Calculated properties

NiO(OH) [Cm], (101) surface | r²SCAN+U+rVV10 (remark: may be polar) | surface energy 0.84 J/m2
Tb3Ni6Al2 [Im-3m], (110) surface, no spin | DFT-r2SCAN | surface energy 1.49 J/m2
BiNb3O9 [P21/m], (10-2) surface | DFT-r2SCAN | surface energy 0.72 J/m2
Pd6MgU(001) slab [P4/mmm] | DFT-r2SCAN | surface energy 1.44 J/m2
GaZnAgSe3(201) slab [C222] | r²SCAN+rVV10 | surface energy 0.52 J/m2
Ba7Sr(O2)8 [I-42m], (114) surface | DFT-r2SCAN | surface energy 0.64 J/m2
ordered In0.75Al0.25P(211) slab [I-42m] | DFT-r2SCAN | surface energy 0.95 J/m2
VHf5Sr24O36(110) slab [P-1] | DFT-r2SCAN | surface energy 0.85 J/m2
Pd2Mg(111) slab [Fd-3m] | DFT-r2SCAN | surface energy 1.26 J/m2
ordered BaHf0.125Ti0.875O3(101) slab [I4mm] | DFT-r2SCAN | surface energy 1.30 J/m2
gadolinium aluminum garnet (GdAG), (100)-oriented surface | DFT-r2SCAN (remark: may be polar) | surface energy 2.39 J/m2
Fe6CoAl [P4/mmm], (001) surface | DFT-r2SCAN | surface energy 2.26 J/m2
Ca4As2Se [I-42d], (211) surface | DFT-r2SCAN | surface energy 0.79 J/m2
Sc9Al3N2 [P4/mmm], (100) surface | DFT-r2SCAN | surface energy 1.43 J/m2
MnAsS3(20-1) slab [C2/m] | r²SCAN+rVV10 (remark: perhaps lowered by a distortion) | surface energy 0.44 J/m2
Zr3Y2Ge4(11-3) slab [P2_1/c] | r²SCAN+rVV10 | surface energy 1.80 J/m2
Al2Cu3Ca(10-10) slab [P6/mmm] | DFT-r2SCAN | surface energy 1.26 J/m2
SrLaScO4 [Cmc21], (111) surface | DFT-r2SCAN | surface energy 1.09 J/m2
ordered CdSiSb1.5P0.5(310) slab [C2] | DFT-r2SCAN (remark: may be polar) | surface energy 0.57 J/m2
B2 TiRu [Pm-3m], (110) surface | DFT-r2SCAN | surface energy 2.81 J/m2
Rh3Fe4(10-17) slab [R-3m] | DFT-r2SCAN | surface energy 2.20 J/m2
GaSm3S6(110) slab [Pnnm] | DFT-r2SCAN | surface energy 0.69 J/m2
Co3Ta2Si(20-21) slab [P6_3/mmc] | DFT-r2SCAN | surface energy 2.85 J/m2
Ta11HfSi24(11-1) slab [C2] | DFT-r2SCAN | surface energy 2.14 J/m2